Simulation summary

r²SCAN predicts that tetragonal VAl3 (space group I4/mmm) (D022 structure, in tension along [001], other stresses relaxed) (remark: run without spin, though a magnetic state lies lower at the highest stress; past the first instability in r2SCAN) has an interatomic distance of the most elongated V-Al neighbor pair at 32.5% strain in tension of 3.289 Å.